Computed values

Within r²SCAN+rVV10, Sr$_{2}$MgBiSb [Cmc2$_{1}$, #36] (temperature: 300 K) is found to have a phonon frequency at 50% of cumulative κ$_{lat}$ (grain size 100 nm) of 41 cm-1 and a phonon frequency at 90% of cumulative κ$_{lat}$ (grain size 100 nm) of 96 cm-1.

Within PBEsol + SOC, Sc$_{4}$PdPt$_{2}$Zn [R$\bar{3}$m, #166] is found to have a resistivity at room temperature with current parallel to a of 39 μΩ·cm and a c-axis resistivity at room temperature of 47 μΩ·cm.

ScPdGe [P$\bar{6}$2m, #189] was studied in r2SCAN, where its average self-force constant of Sc equals 106 N/m, its average self-force constant of Pd equals 100 N/m and its average self-force constant of Ge equals 147 N/m.

Within r²SCAN+rVV10, CuInSiSe$_{4}$ [I$\bar{4}$, #82] is found to have a mean atomic volume of 25 Å3/atom.

Within r2SCAN, hexagonal InGaO$_{3}$ [P6$_{3}$/mmc, #194] (remark: without LO-TO splitting) is found to have a highest phonon wavenumber at q = 0 (without LO–TO splitting) of 674 cm-1.

Within r²SCAN + SOC, hole carriers in MgSb$_{2}$Se$_{4}$ [C2/m, #12] (remark: The undoped crystal's own electrons and holes change the coefficient by 10 μV/K or more up to 10¹⁸ per cm³ at 900 K, and the second set's often at heavier doping and lower temperature too. Those values hang on the gap, and on giving electrons and holes the same relaxation time. r2SCAN usually makes a gap too narrow. HSE06 gives these bands a gap of 1.21 eV) is found to have a maximum power factor per unit relaxation time (PF/τ) at room temperature of 5.9 ×10¹⁰ W/(m K² s), a maximum power factor per unit relaxation time (PF/τ) at 600 K of 17 ×10¹⁰ W/(m K² s) and a maximum power factor per unit relaxation time (PF/τ) at 900 K of 32 ×10¹⁰ W/(m K² s).

Within r2SCAN, Cu$_{4}$MnSi$_{2}$S$_{7}$ [C2, #5] (temperature: 300 K) is found to have a lattice component of thermal conductivity (κ$_{l}$) of 4.5 W/mK, a lattice thermal conductivity κ$_{l}$ in the absence of isotopic disorder of 4.5 W/mK, a phonon thermal conductivity for a grain size of 100 nm of 1.9 W/mK, a lattice thermal diffusivity α$_{L}$ of 2.2 mm²/s, a volumetric specific heat at constant volume of 2.02 MJ/(m³ K) and a heat-capacity-weighted relative anharmonic linewidth (% of phonon frequency) of 3.2.

Cu2MgSiSe2S2 [Fmm2] was studied in r2SCAN, where its formation enthalpy equals -0.7 eV/atom.

Within r2SCAN, Na$_{2}$ZnSiO$_{4}$ [Pna2$_{1}$, #33] is found to have an effective e$_{33}$ along the optimum direction of 0.06 C/m2, a highest longitudinal piezoelectric charge constant d of 0.6 pC/N, a largest shear piezoelectric strain coefficient of 1.3 pC/N, a magnitude of the hydrostatic piezoelectric strain constant of 0.4 pC/N, a largest longitudinal open-circuit electric field per unit uniaxial stress of 13.9 mV m/N and a square of the maximum thickness-mode electromechanical coupling factor of 0.0 %.

FeV2Se4 [Cm] was studied in r2SCAN (remark: without LO-TO splitting), where its highest phonon wavenumber at q = 0 (without LO–TO splitting) equals 288 cm-1.

Within r²SCAN+U and HSE06, Sr3LaMn2W2O12 [P1] (remark: signs depend on the cell's orientation) is found to have a piezoelectric modulus e$_{31}$ of -0.08 C/m2, a piezoelectric modulus e$_{32}$ of 0.09 C/m2, a piezoelectric modulus e$_{33}$ of -0.03 C/m2, a piezoelectric modulus e$_{34}$ of -0.15 C/m2, a piezoelectric modulus e$_{35}$ of 0.07 C/m2 and a piezoelectric modulus e$_{36}$ of -0.05 C/m2.

KAuSe$_{2}$ [P4/mbm, #127] was studied in r²SCAN+rVV10, where its max. phonon frequency equals 243 cm-1, its maximum ω$_{LO}$(Γ) equals 243 cm-1, its first moment of the normalized phonon density of states equals 127 cm-1, its T$_{D}$ derived from the average phonon frequency equals 244 K, its largest frequency gap in the phonon band structure equals 20 cm-1 and its energy of zero-point lattice vibrations equals 23.7 meV per atom.

Within r2SCAN, Ca$_{6}$PdO$_{8}$ [Fm$\bar{3}$m, #225] (temperature: 600 K) is found to have a cubic anharmonic force as a percentage of the harmonic force at classical thermal displacements of 23, a four-phonon scattering as a percentage of all scattering of heat-carrying phonons of 8 and a percent of lattice heat conduction due to interband phonon tunneling of 11.

Within HSE06, electron carriers in HoAgTe$_{2}$ [P$\bar{4}$2$_{1}$m, #113] is found to have a maximum power factor per unit relaxation time (PF/τ) at room temperature of 11 ×10¹⁰ W/(m K² s), a maximum power factor per unit relaxation time (PF/τ) at 600 K of 38 ×10¹⁰ W/(m K² s) and a maximum power factor per unit relaxation time (PF/τ) at 900 K of 70 ×10¹⁰ W/(m K² s).

C$_{8}$H$_{20}$Cu$_{3}$N$_{2}$O$_{14}$P$_{4}$ [P$\bar{1}$, #2] was studied in r²SCAN+rVV10, where its max. phonon frequency equals 3313 cm-1, its maximum ω$_{LO}$(Γ) equals 3313 cm-1, its first moment of the normalized phonon density of states equals 1027 cm-1, its T$_{D}$ derived from the average phonon frequency equals 1970 K, its largest frequency gap in the phonon band structure equals 1199 cm-1 and its energy of zero-point lattice vibrations equals 190.9 meV per atom.

Within r²SCAN+U, Ca$_{2}$NiRhO$_{6}$ [C2/m, #12] (remark: has imaginary modes) is found to have a most negative phonon frequency of -130 cm-1.